Calculations on P on Ta's site at the ⟨100⟩ edge dislocation in tantalum metal in Im-3m (Burgers vector ⟨100⟩, line along ⟨011⟩, glide plane (011), one defect per 9.3 Å of line) with PBEsol yield a distance from P to its nearest atom (in the bulk) of 2.79 Å and a Löwdin charge of P (in the bulk) of -0.19 e.

With r2SCAN, we obtain for P on Sb's site at the Sb core of the 30° Shockley partial in GaSb in F-43m (Burgers vector 1/6⟨112⟩, line along ⟨110⟩, glide plane (111), core structure: glide set, with its core atoms paired along the line, one defect per 17.3 Å of line) a distance from P to its nearest atom (at the core, charge 0) of 2.39 Å, a Löwdin charge of P (at the core, charge 0) of -0.04 e, a distance of its best site from the core's centre (charge 0) of 4.8 Å and an excess Voronoi volume of its best site in the clean core (charge 0) of -4.3 %.

Calculations on P on As's site at the Ga core of the 90° Shockley partial in GaAs in F-43m (Burgers vector 1/6⟨112⟩, line along ⟨110⟩, glide plane (111), core structure: glide set, with the double-period reconstruction, one defect per 16.0 Å of line) with r2SCAN yield a distance from P to its nearest atom (at the core, charge 0) of 2.33 Å, a Löwdin charge of P (at the core, charge 0) of -0.07 e, a distance of its best site from the core's centre (charge 0) of 4.5 Å and an excess Voronoi volume of its best site in the clean core (charge 0) of -3.4 %.

Calculations on P on Si's site at the C core of the Frank partial of vacancy type in silicon carbide in P63mc (4H polytype, Burgers vector 1/4[0001], line along ⟨11-20⟩, fault plane (0001), lowest core structure found, one defect per 12.3 Å of line) with r2SCAN yield a distance from P to its nearest atom (in the bulk, charge +1) of 1.82 Å and a Löwdin charge of P (in the bulk, charge +1) of 1.30 e.